Computed values

## CdO [No. 154], on the lattice of HgO
rev-vdW-DF2 results
computed band-gap energy: 0.00 eV
experimental value: unstrained CdO (Fm-3m): optical gap 2.1 eV (mostly optical gaps, may exceed electronic gap)

## MoSbBi [I4/mmm], +1% biaxial strain in the (001) plane
HSE06+D3(BJ) results
computed band-gap energy: 0.00 eV

## Y2Ni2Te [P-6m2], +2% biaxial strain in the (0001) plane
v2-sregTM results
computed band-gap energy: 0.00 eV

## Ag₃SbO₄ [No. 218], +1% uniaxial strain along [110]
HSE results
remark: doubtful
computed band-gap energy: 0.70 eV